With PBE+D3, we obtain for HgSSe<sub>2</sub>Te<sub>2</sub>Zn<sub>4</sub> in #160 (remark: doubtful: it includes the strain energy of another functional's geometry) an energy of mixing from HgZn4Se3Te2 and HgZn4S3Te2 in the R3m structure of 4.556 meV/atom.